Calculated properties

| formula | space group | functional | result |
|---|---|---|---|
| FeIr2 | C2/m | r²SCAN | magnetic moment 0.0 μB per atom |
| CaBiO3 | Pnma | r²SCAN | reflectance (450 nm) 14 %; reflectance (550 nm) 18 %; reflectance (633 nm) 18 %; reflectance (650 nm) 17 % |
| Rb3Tl3CdF8 | R-3m | r²SCAN | nearest neighbours (Cd–F) 2.26 Å; nearest neighbours (Rb–F) 2.76 Å; nearest neighbours (Tl–F) 2.76 Å |
| Y3Ni2PtIn3 | P-62m | r²SCAN | states at the Fermi level 0.90 per eV per atom |